Simulation summary

According to ωB97M-V//ωB97X-D3(BJ), the reactant complex of the gas-phase protolysis MoO2Br2 + N2H4 → MoO2(NH2NH)Br + HBr (singlet) (remark: not checked against measurements) has a H(298 K) − ΣH(free reactants, 298 K) of -80.5 kJ/mol. At the ωB97M-V//ωB97X-D3(BJ) level, an intermediate of the gas-phase ligand exchange Rh(cod)Cp + AlCl3 → Rh(cod)Cl + AlCpCl2 (singlet, with both the old and the new bonds; cod: 1,5-cyclooctadiene) (remark: not checked against measurements) shows a H(298 K) − ΣH(free reactants, 298 K) of -46.0 kJ/mol.